BaSrAuZn intermetallic (R3m) was studied in DFT-HSE06, where its density of states within about 0.2 eV of the Fermi energy equals 0.715 states/eV per atom and its average band velocity magnitude at EF equals 4.722 10⁵ m/s.
the cesium rubidium potassium hydride CsRb₂KH₄ (P4/mmm) ((001)-plane biaxial strain: -3%) was studied in DFT-PBEsol (remark: without LO-TO splitting), where its ω_max(Γ) equals 711 cm^-1.